First-principles data

Hf₂NbVN₂ in Pm, #6 was studied in PBEsol, where its average DOS within approximately ±0.2 eV of the Fermi level equals 0.419 states/eV per atom, its polycrystalline shear modulus in the Voigt-Reuss-Hill approximation equals 122.8 GPa, its E_VRH equals 311.5 GPa, its Drude plasma energy ħω_p averaged over directions equals 2.668 eV, its orientation-averaged ρλ product equals 23.33 10⁻¹⁶ Ω m² and its νH equals 0.269.
Within HISS, Sr₃Bi₂Se₆ in R-3m, #166 (uniaxial strain ∥ [1-100]: -1.5%, transverse dimensions constant) is found to have a calculated energy band gap of 1.46 eV.
Within r²SCAN, SrSnSSe in P4/mmm, #123 is found to have a calculated lowest direct band-gap energy E_dir of 0.213 eV.
BaMgAu₂Al₂ in P-3m1, #164 was studied in MACE-MPA-0 (machine-learned potential), where its bulk modulus equals 56 GPa.
Within LDA, W₂VC₂Si in Cm, #8 is found to have an average DOS within approximately ±0.2 eV of the Fermi level of 0.546 states/eV per atom.
Within r²SCAN, Fe₂Al₃ in P-3m1, #164 (using the Fe₂Ga₃ cell parameters) is found to have an average distance from each atom to its closest neighbor of 2.404 Å and a mean distance between the Al site and its first-shell neighbors of 2.692 Å.
Mg2STe in R3m (+1.5% biaxial strain in the (0001) plane) was studied in PBEsol, where its calculated lowest direct band-gap energy E_dir equals 1.453 eV.
Within r²SCAN, PbSiGe₂ in C2/m, #12 is found to have an average DOS within approximately ±0.2 eV of the Fermi level of 0.060 states/eV per atom.
Within PBEsol, CdIn₂SnN₄ in I-42m, #121 (remark: without LO-TO splitting) is found to have a top zone-centre optical mode of 617 1/cm.
Au5Ag in Cmmm (+1% uniaxial strain along [010]) was studied in r²SCAN, where its atomic volume equals 17.5 Å³ per atom.
Ca₅OSe₄ in I-4m2, #119 was studied in LDA, where its formation energy equals -2.02 eV atom⁻¹.
Within vdW-DF-C09, TiPdGe in F-43m, #216 is found to have an average electron effective mass of 1.07 m_e.